Computed values

MgPb3S2Se2 [R-3m] by GGA-PBEsol -> softest optical mode frequency at q = 0 (negative if unstable) 40.68 cm-1
Sr2IrAuIn4 [Amm2] by GGA-PBEsol -> softest optical mode frequency at q = 0 (negative if unstable) 63.00 cm-1
MnCo2Al3 [P4/mmm] by r2SCAN meta-GGA (remark: doubtful) -> softest optical mode frequency at q = 0 (negative if unstable) 165.7 cm-1
Pt2PdGe4 [R-3m] by GGA-PBEsol -> softest optical mode frequency at q = 0 (negative if unstable) 34.04 cm-1
V7Ru [I4/mmm] by PET-OMat-S (machine-learned potential) -> softest optical mode frequency at q = 0 (negative if unstable) 155.0 cm-1
Ni3Sn2Sb [Cmcm] by MACE-MPA-0 (machine-learned potential) -> softest optical mode frequency at q = 0 (negative if unstable) 86.83 cm-1
LaY4Au5 [P4/mmm] by PET-OMat-S (machine-learned potential) -> softest optical mode frequency at q = 0 (negative if unstable) 26.11 cm-1
Sc3IrRh2Sn3 [P-62m] by GGA-PBEsol -> softest optical mode frequency at q = 0 (negative if unstable) 89.47 cm-1
Y4Ga2N [I4/mmm] by PET-OMat-S (machine-learned potential) -> softest optical mode frequency at q = 0 (negative if unstable) 85.82 cm-1
BaMgAuAg [R3m] by PET-MAD-S 1.6 (machine-learned potential) -> softest optical mode frequency at q = 0 (negative if unstable) 67.06 cm-1
SnHgS2 [R-3m] by GGA-PBEsol -> softest optical mode frequency at q = 0 (negative if unstable) 20.54 cm-1
scandium tantalate [Pmn2_1] by GGA-PBEsol -> softest optical mode frequency at q = 0 (negative if unstable) 21.06 cm-1
Mn2Fe [C2/c] by MEAM (force field) -> softest optical mode frequency at q = 0 (negative if unstable) 117.1 cm-1
ZrPd2Si2 [Cmc2_1] by PET-OMAD-S (machine-learned potential) -> softest optical mode frequency at q = 0 (negative if unstable) 85.27 cm-1
ordered Cd0.2Zn0.8S0.8Se0.2 [I-4m2] by Stillinger-Weber (force field) -> softest optical mode frequency at q = 0 (negative if unstable) 55.20 cm-1
HgGa2Se2 [C2/m] by GGA-PBEsol -> softest optical mode frequency at q = 0 (negative if unstable) 12.93 cm-1